The (11-20) surface of Li2SnN2 (P-3m1) (6.5 Å film) was studied in GGA-PBEsol, where its electron affinity equals 3.56 eV.
Within GGA-PBEsol, the (100) surface of InGa2Al2As5 (I-4m2) (4.1 Å film) is found to have an electron affinity of 3.85 eV.